First-principles data

- Ge(100)-(2×1), with one OH and one H on each dimer, and every OH on the same side of the row, surface Ge atom (bonded to H and 2 Ge, and to F of the adsorbate; 1.5 Å below the adsorbate-free surface's top heavy atom) beside reacted XeF2 (split into Xe (with no bond to the surface) and 2 × F (on Ge)), coverage 0.78 per nm²: r2SCAN on r2SCAN+rVV10 geometries (remark: other products may be lower) Bader atomic charge q(Ge) in the electronic ground state 0.98 e, QTAIM charge of Ge in the presence of the core hole, including the hole's charge 0.84 e